Computed values

| crystal | space group | system | method | mean screening shift of Mg 2p3/2 [eV] |
|---|---|---|---|---|
| Ho3Mg2Si2P2 | R-3m | element: Mg | DFT (r2SCAN) | 0.30 |
| MgHo$_2$Si$_2$ | P4/mbm | element: Mg | DFT (r2SCAN) | 0.34 |